First-principles data

When Sn4Ge4TeSSe6 (Pm, monoclinic) is calculated with r²SCAN (remark: doubtful: the cell and its end members may not have kept one structure), the excess enthalpy over a mechanical mixture of R3m Sn2Ge2SSe3 and R3m Sn2Ge2TeSe3 is 2.735 meV per atom.